First-principles data

Formula & Case & Method & Remark & Result \\
\hline
pre-reaction complex of the gas-phase ligand exchange TaH$_{2}$(CH$_{3}$O)$_{3}$ + AlH$_{3}$ → TaH$_{3}$(CH$_{3}$O)$_{2}$ + AlH$_{2}$(CH$_{3}$O) & S = 0 & PBE0-D3(BJ)//ωB97X-D3(BJ) & not checked against measurements & enthalpy minus the summed enthalpies of the isolated reactants, all at 298 K -155.7 kJ mol⁻¹ \\
Al(CH3)3 adsorbed on Al-terminated D023-ZrAl3(110) & - & detailed balance with unit sticking on r²SCAN+rVV10//rev-vdW-DF2 & the same calculation in rev-vdW-DF2 missed its lab check on binding energies; some starts fell apart, so it may be short-lived & log10 k$_{des}$ (s⁻¹) at 200 °C 3.6; log10 k$_{des}$ (s⁻¹) at 300 °C 6.1; log10 k$_{des}$ (s⁻¹) at 400 °C 7.8 \\